DFT results

1. CuZr8 in I4/mmm, (100)-oriented surface, 4.7 Å thick film: DFT (r2SCAN) work function 3.4 eV
2. Zr3Sn in Cmcm, (001) surface, 7.7 Å film: DFT-PBEsol work function 4.1 eV
3. RuPd5GeSi2 in Amm2, (110) surface, 6.9 Å film: rev-vdW-DF2 work function 4.7 eV
4. AlCoRu in Cmcm, (001)-oriented surface, 4.2 Å thick film: DFT (LDA) (remark: doubtful) work function 4.9 eV
5. RuV8 in I4/mmm, (101)-oriented surface, 5.6 Å thick film: BLYP work function 2.9 eV
6. TlSe-type InGaSe2 in I4/mcm, (100) surface, 12.2 Å film: DFT-PBEsol work function 5.0 eV
7. Zn4Th in I4/mmm, (100)-oriented surface, 4.2 Å thick film: optPBE-vdW work function 4.3 eV
8. inverse Heusler CoFe2Ge, (110)-oriented surface, 6.0 Å thick film: r²SCAN+rVV10 work function 4.7 eV
9. MoWZrS6, neutral sulfur vacancy defect (Vac_S) (next to 1 Mo and 2 Zr) in a sheet, 27-site supercell: r²SCAN+SOC work function 5.7 eV
10. CoPt2Cu2 in R-3m, (10-11) surface, 4.6 Å film: DFT (r2SCAN) work function 5.1 eV
11. AlTi2O5 in Cmcm, (001)-oriented surface, 4.8 Å thick film: DFT (LDA) work function 3.6 eV
12. Pt6Ni5P in Immm, (001) surface, 5.7 Å film: hybrid DFT (HSE06) work function 4.8 eV
13. LaYAgCu, (110) film, about 8 Å thick: MS1 work function 3.0 eV
14. Fe3Al5 in P4/mmm, (110) surface, 4.1 Å film: DFT-PBEsol work function 4.5 eV
15. MoNbTaP3 in Amm2, (010)-oriented surface, 4.9 Å thick film: r²SCAN+SOC (remark: doubtful: the cells may differ in a second way, such as a distortion that only some of them made, so their differences needn't come from the stated change) work function 4.4 eV
16. MnCrV2 in Fm-3m, (110)-oriented surface, 4.0 Å thick film: DFT (r2SCAN) work function 4.6 eV
17. AlNi3Ta2 in P63/mmc, (10-10)-oriented surface, 8.4 Å thick film: DFT-PBEsol work function 4.4 eV
18. SbGaSe2Te, As substituting for Se (2-fold site) in a sheet, 1 in 8: DFT (r2SCAN) (remark: doubtful: the cells may differ in a second way, such as a distortion that only some of them made, so their differences needn't come from the stated change) work function 5.7 eV
19. PdIrLa2 in P4/mmm, (110)-oriented surface, 10.1 Å thick film: hybrid DFT (HSE06) work function 2.7 eV
20. Sr4S3 in R-3m, (10-11) surface, 7.3 Å film: MS0 work function 3.3 eV
21. W3V4 in I4/mmm, (101)-oriented surface, 9.1 Å thick film: r²SCAN+SOC work function 4.0 eV
22. silver trifluoride in Pnma, (100)-oriented surface, 8.6 Å thick film: DFT (r2SCAN) work function 8.9 eV
23. CuNb2 in P4/nmm, (100)-oriented surface, 8.1 Å thick film: vdW-DF-cx work function 3.3 eV
24. RhIr2Fe in I4/mmm, (100)-oriented surface, 5.7 Å thick film: r²SCAN+rVV10 work function 5.1 eV